compound; space group; functional; calculated density [g/cm3]; E_compound − E_competing phases [meV atom⁻¹]; cohesion energy [eV per atom]; density of states at the Fermi level [per eV per atom]
CaAs2; P2_1/m; r²SCAN+rVV10; 4.63; 12; 3.66; 0.01